Calculations on Tl5Mg3Br12 (space group P-62m) with r2SCAN+rVV10 yield an optical reflectivity R at 450 nm of 13 %, an optical reflectivity R at 550 nm of 12 %, an optical reflectivity R at 633 nm of 10 % and an optical reflectivity R at 650 nm of 10 %.

With r²SCAN, we obtain for CoPt2Ge4 (space group C2/m) a shear modulus of 73.1 GPa, a Young modulus of 186 GPa, a Poisson's ratio ν of 0.27, a mass per unit volume of 11 g/cm3, a bulk modulus of elasticity of 132 GPa and a universal anisotropy index A^U of 1.1.

Calculations on Cm(NO3)(OH)2 (space group P21) with r2SCAN+rVV10 yield a CBM effective mass of 9.90 m₀.

Calculations on Cd(SO2)2(AsF6)2 (space group Fdd2) with r²SCAN yield an E_above_hull of 26 meV atom⁻¹, a cohesion energy of 3.62 eV/atom and a mass per unit volume of 3.58 g/cm3.

Calculations on CrRh5Pt2 (space group I4/mmm) with r²SCAN yield an optical reflectivity R at 450 nm of 73 %, an optical reflectivity R at 550 nm of 75 %, an optical reflectivity R at 633 nm of 77 % and an optical reflectivity R at 650 nm of 77 %.

Calculations on Tl3GaTh2Te6 (space group C2/m) with r2SCAN+rVV10 yield a size of the Th NMR quadrupolar coupling CQ of 556 MHz and a max. NQR freq. (Th) of 154 MHz.

With r²SCAN, we obtain for La2NiGa7 (space group P-4m2) an unscreened Drude ħω_p of 3.35 eV, an unscreened plasma energy (minimum over polarisation directions) of 2.35 eV, a lowest-energy plasmon of 13.75 eV, a localized surface plasmon resonance quality factor −ε1/ε2 at 633 nm of 0.23, an opaque-surface solar absorptance α_sol of 38 % and a T_vis of a 10 nm film of 19 %.

With r2SCAN+rVV10, we obtain for C8H16Cl2N4O2 (space group P21) an E_above_hull of 264 meV atom⁻¹, a cohesion energy of 4.23 eV/atom and a mass per unit volume of 1.57 g/cm3.

Calculations on TlCoScCl6 (space group C2) with r2SCAN+U+rVV10 yield an electron DOS effective mass of 16 m₀, an effective density of states in the conduction band at 300 K of 1.6e+21 cm⁻³, an energy difference from the first conduction band to the next with the same spin of 0.49 eV, an effective mass of holes of 1.6 m₀, a density of states effective mass of holes of 2.8 m₀ and a hole effective density of states (Nv) at 300 K of 1.2e+20 cm⁻³.

With r2SCAN+rVV10, we obtain for Cs3Dy3ZrS8 (space group R-3m) an electron DOS effective mass of 0.62 m₀, an effective density of states in the conduction band at 300 K of 1.2e+19 cm⁻³, an energy difference between the first and second conduction bands of 0.26 eV, an effective mass of holes of 0.88 m₀, a density of states effective mass of holes of 2.1 m₀ and a hole effective density of states (Nv) at 300 K of 7.6e+19 cm⁻³.

With r²SCAN, we obtain for HfNbMoAl (space group F-43m) an opaque-surface solar absorptance α_sol of 42 %, a T_vis of a 10 nm film of 24 % and a ⟨ε2^inter⟩ (800–2500 nm) of 52.

Calculations on LiZrPdTl (space group F-43m) with r²SCAN yield a computed minimum vertical band gap in the presence of SOC of 1.05 eV.